Computed values

Formula; Space group; Method; Result
Nb5Ba5O14; P2/m, no. 10; r²SCAN; "product of resistivity and electron mean free path along the least favourable axis 69.0 ×10⁻¹⁶ Ω m²; transport spin polarization 0.0 %"
NaAsTeO6; P-31c, no. 163; r²SCAN; "size of the As NMR quadrupolar coupling C_Q 11.5 MHz; highest-frequency As NQR line 5.73 MHz; Te-site V_zz 4.93 ×10²¹ V/m²; electric field gradient asymmetry η at the tellurium nucleus 0.00; O-site V_zz -11.8 ×10²¹ V/m²; electric field gradient asymmetry η at the oxygen nucleus 0.97"